Calculated properties

InGaSb<sub>2</sub> (C222) by GGA-PBEsol => density of states within about 0.4 eV of the Fermi energy 0.407 states/eV per atom
wurtzite gallium nitride (P6<sub>3</sub>mc) by PBE0 => theoretical bandgap 3.67 eV; vs expt.: band gap 3.5 eV (hexagonal, 0 K)
BaReSbBi (I4/mmm) by GGA-PBE => theoretical bandgap 0.00 eV
CaBi<sub>2</sub>Pb (P4/mmm), +0.5% strain applied along the [100] axis by r²SCAN => c-axis length 4.627 Å, D<sub>calc</sub> 8.989 g/cm3, average nearest-neighbor distance 3.455 Å, shortest Bi–X distance (X in the first shell) 3.455 Å, distance from bismuth to the furthest atom in its first coordination sphere 3.644 Å, average transverse strain -0.206 %